DFT results

| Compound | Symmetry | System | Functional | Lowest ω_opt(Γ) (< 0 if imaginary) [cm^-1] |
|---|---|---|---|---|
| Zr2Hf2CN3 | No. 25 | - | PET-OMat-S (machine-learned potential) | 111.9 |
| Sr3NF3 | No. 221 | - | optPBE-vdW | 82.62 |
| TiZrBr8 | No. 3 | - | MACE-MPA-0+D3(BJ) (machine-learned potential) | 32.08 |
| c-BP | - | +4.5% shear deformation between [110] and [001] | DFT (r2SCAN) | 791.1 |
| HfS2 | P63mc | - | rVV10 | 18.60 |
| B3AlP3As | No. 38 | at a pressure of 1.5 GPa | GFN1-xTB (tight binding) | -71.04 |
| Sn4PbS5 | No. 166 | - | DFT (r2SCAN) | -69.01 |
| Mg5S3Se2 | No. 119 | - | PET-OMat-S (machine-learned potential) | 58.59 |